DFT results

Co4Ni (Immm) by SevenNet-0 (machine-learned potential) -> bulk elastic modulus 146 GPa
Ca2AgAuAs2 (P-6m2) by DFT-PBEsol -> bulk elastic modulus 66 GPa